DFT results

TaPt2S3Se3 [P3m1] (-2.4% uniaxial strain along [1-100]) was studied in HSE06+D3(BJ), where its calculated band gap equals 0.0 eV. Within DFT (r2SCAN), rhombohedral In7P6Sb [R3m] is found to have a calculated band gap of 0.0 eV. PdAl4Si [P4/mmm] was studied in hybrid DFT (HSE06), where its D(E) averaged from about 0.2 eV below to about 0.2 eV above EF equals 0.201 states/eV per atom. Within DFT (LDA), trigonal YCuS2 [P3m1] is found to have an incompressibility of 94 GPa. monoclinic MgRuO4F [C2/m] was studied in DFT (PBEsol), where its lowest optical phonon frequency at Γ (imaginary shown as negative) equals -33.19 cm^-1. triclinic Na2InYIBr5 [P1] was studied in PET-MAD-S 1.6 (machine-learned potential), where its lowest optical phonon frequency at Γ (imaginary shown as negative) equals 34.99 cm^-1. Cu2HgSiSeS2Te [Cm] (-0.5% uniaxial strain along [100]) was studied in DFT (PBEsol), where its energy difference ΔE with respect to the unstrained lattice equals 0.158 meV atom⁻¹ and its uniaxial normal stress (compression negative) equals -0.469 GPa. monoclinic CsLiZrBr4Cl2 [C2] was studied in AM05 (remark: doubtful), where its reciprocal of the direction-averaged inverse hole effective mass equals 3.954 m₀.